Calculated properties

At the r2SCAN with spin–orbit coupling level, monoclinic CCuNa2O7S [P21/m, No. 11] shows a spin-only saturation magnetization μ₀M_s of 0.08 T.
At the r2SCAN with spin–orbit coupling level, trigonal GdGeO6Sb [P312, No. 149] shows a spin-only saturation magnetization μ₀M_s of 0.73 T.